H2(ads) → 2 H(ads) on Al/Ir-terminated IrAl(110), H precoverage 11.7 nm⁻², slab area 1.02 × 10⁻¹⁴ cm² per cell; harmonic transition-state theory on r2SCAN+rVV10//rev-vdW-DF2 (remark: the same calculation in rev-vdW-DF2 missed its lab check on clean surfaces' barriers); log10 of the forward rate coefficient in s⁻¹ at 200 °C 0.4; log10 of the forward rate coefficient in s⁻¹ at 300 °C 1.9; log10 of the forward rate coefficient in s⁻¹ at 400 °C 3.0; 300 °C reverse rate constant per site at unit coverages, log10(k/s⁻¹) -6.3; log10 of the reactive uptake coefficient at 300 °C, excluding site blocking by the layer -9.8
the reaction Ni(CH3CH(CH3)NCHCHNC(CH3)CH3)* → Ni* + CH3CH(CH3)NCHCHNC(CH3)CH3* on Ni/Si-terminated NiSi(010) (axes b < a < c); harmonic transition-state theory on RPBE//rev-vdW-DF2 (remark: may include a sideways shift of the top layer, which this method favours; only an estimate, as no saddle converged); log10 of the forward rate coefficient in s⁻¹ at 200 °C 4.7; log10 of the forward rate coefficient in s⁻¹ at 300 °C 6.2; log10 of the forward rate coefficient in s⁻¹ at 400 °C 7.3
reaction Rh(cod)(Cp)* → Rh(Cp)* + cod* on Rh(111) precovered with 1.3 (Cp) per nm², 1.57 nm² cell, cod: 1,5-cyclooctadiene; harmonic transition-state theory on optB88-vdW//rev-vdW-DF2 (remark: the same calculation in rev-vdW-DF2 missed its lab check on clean surfaces' barriers; DFT didn't follow the whole path; may be too fast, as any rise to the separated fragments isn't counted); log10 of the forward rate coefficient in s⁻¹ at 200 °C -1.2; log10 of the forward rate coefficient in s⁻¹ at 300 °C 1.4; log10 of the forward rate coefficient in s⁻¹ at 400 °C 3.3; log10 of the reactive uptake coefficient at 300 °C, excluding site blocking by the layer -5.8
the reaction Al(CH3CH(CH2)CH3)2(iPr-amd)* → Al(CH3CH(CH2)CH3)(iPr-amd)* + CH3CH(CH2)CH3* on Al-terminated Ni2Al3(10-11), iPr-amd: N,N'-diisopropylacetamidinate; harmonic transition-state theory on r2SCAN+rVV10//rev-vdW-DF2 (remark: the same calculation in rev-vdW-DF2 missed its lab check on barriers); log10 of the forward rate coefficient in s⁻¹ at 200 °C 5.6; log10 of the forward rate coefficient in s⁻¹ at 300 °C 6.9; log10 of the forward rate coefficient in s⁻¹ at 400 °C 7.8; 300 °C reverse rate constant per site at unit coverages, log10(k/s⁻¹) -5.5; log10 of the reactive sticking coefficient at 300 °C -0.3